Computed values

TiTaMo2 (Cmcm) | rev-vdW-DF2 (remark: doubtful: it includes the strain energy of another functional's geometry) | formation enthalpy: -0.11 eV/atom
GaIr2CaSi (No. 129) | GGA-PBEsol | formation enthalpy: -0.81 eV/atom
Sn2InAu4(010) slab (No. 55), 5.2 Å slab | r2SCAN+SOC (remark: doubtful: it includes the strain energy of another functional's geometry) | γ_surf: 0.58 J m⁻²
Pt4VS3Se7 (No. 8), 2D sheet, 2L | r2SCAN+D3(BJ) | total magnetic moment per atom: 0.07 μ_B/atom